Calculations on Y2Rh3Sn5 (space group Cmc21) (r2SCAN structure, axes a < c < b) with r2SCAN yield a ballistic conductance per unit area across the (111) plane of 0.467 ×10¹⁵ S/m².

Calculations on GaPtLu (space group Pnma, #62) (at the r2SCAN equilibrium geometry, lattice constants ordered b < a < c) with r2SCAN yield a ballistic conductance per unit area across the (001) plane of 0.390 ×10¹⁵ S/m², a ballistic conductance per unit area across the (100) plane of 0.594 ×10¹⁵ S/m², a ballistic conductance per unit area across the (010) plane of 0.529 ×10¹⁵ S/m², a ballistic conductance per unit area across the (110) plane of 0.576 ×10¹⁵ S/m², a ballistic conductance per unit area across the (101) plane of 0.544 ×10¹⁵ S/m² and a ballistic conductance per unit area across the (011) plane of 0.503 ×10¹⁵ S/m².

Calculations on LaSn (space group Cmcm) (r2SCAN structure, axes c < a < b) with r2SCAN + SOC yield a ballistic conductance per unit area across the (001) plane of 0.518 ×10¹⁵ S/m², a ballistic conductance per unit area across the (100) plane of 0.150 ×10¹⁵ S/m², a ballistic conductance per unit area across the (010) plane of 0.244 ×10¹⁵ S/m², a ballistic conductance per unit area across the (110) plane of 0.164 ×10¹⁵ S/m², a ballistic conductance per unit area across the (101) plane of 0.389 ×10¹⁵ S/m² and a ballistic conductance per unit area across the (011) plane of 0.489 ×10¹⁵ S/m².

Calculations on 1T-titanium diselenide (r²SCAN geometry) with PBEsol (remark: without dispersion, so weakly bound layers or chains may lie too far apart; it has a gap, or nearly one, in some functional, so may be no metal; the lattice has imaginary phonons at 295 K in one or more functionals) yield a ballistic conductance per unit area across the (0001) plane of 0.0537 ×10¹⁵ S/m², a ballistic conductance per unit area across the (101̄0) plane of 0.172 ×10¹⁵ S/m², a ballistic conductance per unit area across the (112̄0) plane of 0.175 ×10¹⁵ S/m² and a ballistic conductance per unit area across the (101̄1) plane of 0.159 ×10¹⁵ S/m².

Calculations on CaRhIn (space group Pnma) (r2SCAN structure, axes b < a < c) with LAK yield a ballistic conductance per unit area across the (001) plane of 0.468 ×10¹⁵ S/m², a ballistic conductance per unit area across the (100) plane of 0.447 ×10¹⁵ S/m², a ballistic conductance per unit area across the (010) plane of 0.530 ×10¹⁵ S/m², a ballistic conductance per unit area across the (110) plane of 0.548 ×10¹⁵ S/m², a ballistic conductance per unit area across the (101) plane of 0.446 ×10¹⁵ S/m² and a ballistic conductance per unit area across the (011) plane of 0.539 ×10¹⁵ S/m².

Calculations on InCuPt₂ (space group P4/mmm, #123) with RPBE (remark: not checked against measurements) yield a ballistic conductance per unit area across the (001) plane of 0.541 ×10¹⁵ S/m², a ballistic conductance per unit area across the (100) plane of 0.410 ×10¹⁵ S/m², a ballistic conductance per unit area across the (110) plane of 0.417 ×10¹⁵ S/m², a ballistic conductance per unit area across the (101) plane of 0.502 ×10¹⁵ S/m², a ballistic conductance per unit area across the (111) plane of 0.479 ×10¹⁵ S/m² and an average Sharvin conductance per unit area over all plane orientations of 0.467 ×10¹⁵ S/m².

With r2SCAN, we obtain for In₂PtSr (space group Cmcm, #63) (DFT-r2SCAN optimised structure, a0 < c0 < b0) a ballistic conductance per unit area across the (111) plane of 0.404 ×10¹⁵ S/m².

Calculations on ScAg2In (space group Fm-3m) (r2SCAN structure) with PBEsol yield a ballistic conductance per unit area across the (001) plane of 0.488 ×10¹⁵ S/m², a ballistic conductance per unit area across the (110) plane of 0.493 ×10¹⁵ S/m² and a ballistic conductance per unit area across the (111) plane of 0.527 ×10¹⁵ S/m².

With r2SCAN + SOC, we obtain for Au₂Lu₅Te₂ (space group Cmce, #64) (r2SCAN-relaxed structure, b < c < a) (remark: without dispersion, so weakly bound layers or chains may lie too far apart) a ballistic conductance per unit area across the (001) plane of 0.193 ×10¹⁵ S/m², a ballistic conductance per unit area across the (100) plane of 0.108 ×10¹⁵ S/m², a ballistic conductance per unit area across the (010) plane of 0.156 ×10¹⁵ S/m², a ballistic conductance per unit area across the (110) plane of 0.150 ×10¹⁵ S/m², a ballistic conductance per unit area across the (101) plane of 0.181 ×10¹⁵ S/m² and a ballistic conductance per unit area across the (011) plane of 0.174 ×10¹⁵ S/m².

With LAK, we obtain for Sn₄RuLi (space group I4/mcm, #140) (r²SCAN geometry) a ballistic conductance per unit area across the (001) plane of 0.453 ×10¹⁵ S/m², a ballistic conductance per unit area across the (100) plane of 0.268 ×10¹⁵ S/m², a ballistic conductance per unit area across the (110) plane of 0.260 ×10¹⁵ S/m², a ballistic conductance per unit area across the (101) plane of 0.352 ×10¹⁵ S/m² and a ballistic conductance per unit area across the (111) plane of 0.321 ×10¹⁵ S/m².

With HSE06, we obtain for C11b PdTi₂ (r²SCAN geometry) a ballistic conductance per unit area across the (001) plane of 0.540 ×10¹⁵ S/m², a ballistic conductance per unit area across the (100) plane of 0.743 ×10¹⁵ S/m², a ballistic conductance per unit area across the (110) plane of 0.731 ×10¹⁵ S/m², a ballistic conductance per unit area across the (101) plane of 0.723 ×10¹⁵ S/m² and a ballistic conductance per unit area across the (111) plane of 0.725 ×10¹⁵ S/m².

With PBEsol, we obtain for CdBa (space group Pm3̄m, #221) (r²SCAN geometry) a ballistic conductance per unit area across the (001) plane of 0.431 ×10¹⁵ S/m², a ballistic conductance per unit area across the (110) plane of 0.465 ×10¹⁵ S/m² and a ballistic conductance per unit area across the (111) plane of 0.489 ×10¹⁵ S/m².